How well do first-principles methods describe ThB2C (R-3m)?

Lattice constant a
- calculated, r2SCAN meta-GGA: 6.7 Å
- measured: 6.7 Å